| crystal | space group | case | method | result |
|---|---|---|---|---|
| Rb$_4$MoS$_4$ | P-43m | - | DFT (PBEsol) | total magnetic moment per atom 0.22 μ_B/atom |
| CuGaS$_2$ | P6$_3$/mmc | - | SevenNet-l3i5 (machine-learned potential) | formation energy -0.37 eV per atom |
| GeSi3O8 | C2/m | at 6 GPa | DFT (r2SCAN) | hole conductivity effective mass (directional harmonic mean) 1.237 mₑ |
| ordered MoS$_{1.5}$Se$_{0.5}$ | P2$_1$/m | - | hybrid DFT (HSE06) | calculated smallest valence-to-conduction band gap at the same k-point 1.887 eV |